| Compound | Space group | System | lab value | Theory | Result |
|---|---|---|---|---|---|
| Cu2HgCl4 | I-42m | - | - | DFT (r2SCAN) | Hill shear modulus 2.86 GPa; Young's modulus E in the Hill approximation 8.20 GPa; elastic tensor component C11 25.32 GPa; elastic tensor component C12 21.45 GPa; elastic tensor component C13 16.60 GPa |
| NiCuIn4 | I422 | - | - | PET-OMat-S (machine-learned potential) | Hill shear modulus 14.73 GPa; Young's modulus E in the Hill approximation 41.32 GPa; elastic tensor component C11 100.6 GPa; elastic tensor component C12 59.41 GPa; elastic tensor component C13 59.74 GPa; elastic tensor component C33 81.00 GPa |
| SnSi3O8 | C2 | - | - | SevenNet-0 (machine-learned potential) | Hill shear modulus 24.60 GPa; Young's modulus E in the Hill approximation 43.61 GPa |
| PbGe | F-43m | same cell size and shape as SnGe | - | PET-OMAD-S (machine-learned potential) | Hill shear modulus 8.79 GPa; Young's modulus E in the Hill approximation 25.26 GPa; elastic tensor component C11 72.36 GPa; elastic tensor component C12 62.90 GPa; elastic tensor component C44 13.31 GPa |
| MoSTe | F-43m | - | - | PET-OMat-S (machine-learned potential) | Hill shear modulus 19.46 GPa; Young's modulus E in the Hill approximation 52.99 GPa; elastic tensor component C11 81.36 GPa; elastic tensor component C12 54.92 GPa; elastic tensor component C44 25.22 GPa; VRH Poisson's ratio 0.361 |
| Fe3Ni3Se4 | Cm | - | - | PET-OMat-S (machine-learned potential) | Hill shear modulus 24.33 GPa; Young's modulus E in the Hill approximation 66.37 GPa |
| Zn3Te2S | Cmc21 | - | - | MACE-MPA-0+D3(BJ) (machine-learned potential) | Hill shear modulus 20.95 GPa; Young's modulus E in the Hill approximation 55.90 GPa; VRH Poisson's ratio 0.334; polycrystalline longitudinal elastic wave velocity vl 3.970 km s⁻¹; transverse sound velocity vt of the polycrystalline aggregate 1.981 km s⁻¹; θD^el 226.1 K |
| PbTiO2Se | P4/mmm | - | - | MACE-MPA-0 (machine-learned potential) | Hill shear modulus 50.27 GPa; Young's modulus E in the Hill approximation 129.0 GPa; elastic tensor component C11 219.7 GPa; elastic tensor component C12 114.3 GPa; elastic tensor component C13 27.33 GPa; elastic tensor component C33 155.9 GPa |
| Ti3Hf2C2N3 | R3m | - | - | PET-OMat-S (machine-learned potential) | Hill shear modulus 167.2 GPa; Young's modulus E in the Hill approximation 410.6 GPa; elastic tensor component C11 476.1 GPa; elastic tensor component C12 141.0 GPa; elastic tensor component C13 142.7 GPa; elastic tensor component C33 456.9 GPa |
| Ni2SeO | P4/mmm | - | - | CHGNet 0.3.0 (machine-learned potential) | Hill shear modulus 45.72 GPa; Young's modulus E in the Hill approximation 124.4 GPa; elastic tensor component C11 249.3 GPa; elastic tensor component C12 197.4 GPa; elastic tensor component C13 42.15 GPa; elastic tensor component C33 289.3 GPa |
| WV2MoO10 | P-4 | - | - | PET-OMat-S+D3(BJ) (machine-learned potential) | Hill shear modulus 33.94 GPa; Young's modulus E in the Hill approximation 67.35 GPa; elastic tensor component C11 105.8 GPa; elastic tensor component C12 -28.95 GPa; elastic tensor component C13 5.55 GPa; elastic tensor component C33 34.26 GPa |
| Zr3C | P6322 | - | - | SevenNet-l3i5 (machine-learned potential) | Hill shear modulus 37.37 GPa; Young's modulus E in the Hill approximation 98.04 GPa; elastic tensor component C11 134.4 GPa; elastic tensor component C12 56.61 GPa; elastic tensor component C13 65.24 GPa; elastic tensor component C33 139.0 GPa |
| FePtNi6 | P4/mmm | - | - | EAM (force field) | Hill shear modulus 71.00 GPa; Young's modulus E in the Hill approximation 188.9 GPa; elastic tensor component C11 241.6 GPa; elastic tensor component C12 158.5 GPa; elastic tensor component C13 163.7 GPa; elastic tensor component C33 218.6 GPa |
| TlLaAsCl | R3m | - | - | PET-OMAD-S (machine-learned potential) | Hill shear modulus 9.85 GPa; Young's modulus E in the Hill approximation 25.76 GPa; elastic tensor component C11 53.08 GPa; elastic tensor component C12 24.24 GPa; elastic tensor component C13 9.84 GPa; elastic tensor component C33 25.92 GPa |
| alpha-germanium monosulfide | Pnma | at a pressure of 2 GPa | - | DFT (PBEsol) | Hill shear modulus 36.76 GPa; Young's modulus E in the Hill approximation 89.48 GPa |
| In3Al3N5P | P3m1 | - | - | PET-MAD-S 1.6 (machine-learned potential) | Hill shear modulus 56.95 GPa; Young's modulus E in the Hill approximation 150.7 GPa; elastic tensor component C11 219.9 GPa; elastic tensor component C12 99.23 GPa; elastic tensor component C13 92.61 GPa; elastic tensor component C33 276.1 GPa |
| vacancy-ordered double perovskite cesium hexachlorotungstate(IV) | - | - | - | MACE-MPA-0 (machine-learned potential) | Hill shear modulus 3.71 GPa; Young's modulus E in the Hill approximation 9.11 GPa; elastic tensor component C11 10.25 GPa; elastic tensor component C12 3.21 GPa; elastic tensor component C44 3.85 GPa; VRH Poisson's ratio 0.227 |
| Ge2Si | C2/m | - | - | DFT (r2SCAN) | Hill shear modulus 60.07 GPa; Young's modulus E in the Hill approximation 144.8 GPa; VRH Poisson's ratio 0.206; theoretical Vickers hardness (Hv, empirical model) 9.070 GPa; polycrystalline longitudinal elastic wave velocity vl 6.080 km s⁻¹ |
| MoAg | R-3m | - | - | EAM (force field) | Hill shear modulus 38.68 GPa; Young's modulus E in the Hill approximation 105.6 GPa; elastic tensor component C11 206.2 GPa; elastic tensor component C12 112.4 GPa; elastic tensor component C13 81.84 GPa; elastic tensor component C33 211.3 GPa |
| 6H-germanium carbide | - | P63mc starting geometry (form 1) | - | DFT (r2SCAN) | Hill shear modulus 162.9 GPa; Young's modulus E in the Hill approximation 380.0 GPa; ΔE relative to P3m1 -0.90 meV/atom; VRH Poisson's ratio 0.167; theoretical Vickers hardness (Hv, empirical model) 24.59 GPa |
| Eu2SeTe | P4/mmm | - | - | MACE-MPA-0 (machine-learned potential) | Hill shear modulus 26.21 GPa; Young's modulus E in the Hill approximation 64.69 GPa; elastic tensor component C11 73.08 GPa; elastic tensor component C12 35.62 GPa; elastic tensor component C13 12.15 GPa; elastic tensor component C33 98.58 GPa |
| Nb3Zr2N5 | R-3m | - | - | MACE-MPA-0 (machine-learned potential) | Hill shear modulus 86.84 GPa; Young's modulus E in the Hill approximation 237.2 GPa; elastic tensor component C11 403.4 GPa; elastic tensor component C12 220.5 GPa; elastic tensor component C13 259.6 GPa; elastic tensor component C33 363.6 GPa |
| t-zirconium dioxide | - | - | Young's modulus 210 GPa (tetragonal, ceramic, approximate value, Y2O3-stabilised); ZrO2 (monoclinic, P21/c): shear modulus 96 GPa (polycrystal, 298 K) | PET-OMat-S+D3(BJ) (machine-learned potential) | Hill shear modulus 74.81 GPa; Young's modulus E in the Hill approximation 197.2 GPa; elastic tensor component C11 364.6 GPa; elastic tensor component C12 212.7 GPa; elastic tensor component C13 60.43 GPa; elastic tensor component C33 286.0 GPa |
| MgCdSe2 | I-42d | - | - | SevenNet-l3i5+D3(BJ) (machine-learned potential) | Hill shear modulus 14.62 GPa; Young's modulus E in the Hill approximation 39.86 GPa; elastic tensor component C11 59.12 GPa; elastic tensor component C12 42.50 GPa; elastic tensor component C13 42.77 GPa; elastic tensor component C33 61.32 GPa |